DFT-HSE06 predicts that Cu2MgSnSe4 (I-42m) has a computed lowest direct bandgap of 0.96 eV and a computed band gap in the presence of spin-orbit coupling of 0.88 eV.